Calculated properties

formula; space group; functional; states at Fermi level with spin-orbit coupling [per eV per atom]
AgTeCl; C2/m; r2SCAN+rVV10; 0.33